Calculated properties

Formula & Symmetry & Case & Functional & Remark & Result \\
\hline
W6IrRh & Pm-3 & - & DFT-PBEsol & - & Poisson's ratio ν$_H$ in the Hill approximation 0.319; longitudinal sound velocity v$_l$ (polycrystalline) 5.165 km s⁻¹; polycrystalline shear wave velocity 2.664 km s⁻¹; elastic-constant Debye temperature T$_D$ 357.8 K \\
monoclinic Ga2 Sb2 Se3 Te3 & P2/m & sheared by +5.4% between the [010] and [100] axes & r2SCAN+rVV10 & - & computed energy gap 0.00 eV \\
tetragonal Ag3 Co1 Sc4 & P4/mmm & +2.4% uniaxial strain parallel to [001] & DFT-PBEsol & - & magnetic moment per atom 0.04 μ_B/atom \\
orthorhombic As2 Ca1 Ce1 Pd2 & Pmma & -0.8% uniaxial strain parallel to [001] & DFT-PBEsol & - & computed energy gap 0.00 eV \\
monoclinic As1 Hg1 In1 & C2/m & - & DFT-HSE06 & - & DOS near E$_F$ (about ±0.2 eV) 0.309 states/eV per atom \\
orthorhombic Cu2 Mn1 S4 Ti1 & Fmm2 & lattice parameters set to Cu$_2$MnZrS$_4$ values & DFT-r2SCAN & - & electron effective mass m* 0.83 m₀ \\
HfGe2 & Cmcm & +3% uniaxial strain along [100], other dimensions held & DFT-r2SCAN & - & DOS near E$_F$ (about ±0.2 eV) 0.273 states/eV per atom; energy relative to the unstrained structure 9.685 meV atom⁻¹; applied uniaxial stress (σ > 0 for tension) 5.944 GPa \\
hexagonal Ba1 Cu2 Rh3 & P6/mmm & - & DFT (LDA) & - & DOS near E$_F$ (about ±0.2 eV) 1.227 states/eV per atom \\
NaCl-type mercury selenide & - & at p = 1.5 GPa & DFT-HSE06 & - & DOS near E$_F$ (about ±0.2 eV) 0.392 states/eV per atom; mean carrier speed at the Fermi energy 6.788 10⁵ m/s \\
tetragonal Se2 Te1 Zn3 & I$\bar{4}$m2 & +1% uniaxial strain parallel to [100] & PBE0-1/3 & - & computed energy gap 3.17 eV \\
HfVO4 & C2/m & +1.6% biaxial strain in the (001) plane & mBEEF & - & magnetic moment per atom 0.17 μ_B/atom \\
tetragonal Ba1 O6 Sn1 V2 & P4/mmm & - & SevenNet-0 (machine-learned potential) & without LO-TO splitting & highest phonon wavenumber at q = 0 (without LO–TO splitting) 618 cm⁻¹ \\
monoclinic Mn1 Pd1 S3 Se1 & Cm & - & r2SCAN+rVV10 & doubtful: it includes the strain energy of another functional's geometry & ΔE$_f$ -0.53 eV/atom \\
orthorhombic Ag1 I4 Li3 & Amm2 & - & DFT-PBEsol & - & minimum optical phonon frequency ω$_{min}$ at the Γ point (imaginary modes negative) 23.37 cm⁻¹; ε$_∞$ (isotropic average) 3.754; n$_{avg}$ (long-wavelength limit, mean over directions) 1.938 \\
tetragonal Ga1 In4 Ti5 & P4/mmm & -1.5% uniaxial strain parallel to [110] & DFT-r2SCAN & - & volume 18.2 Å3/atom \\
tetragonal Al2 Cu2 Ir1 Pt1 Ti2 & P$\bar{4}$m2 & - & PET-OMat-S (machine-learned potential) & - & volume 14.4 Å3/atom \\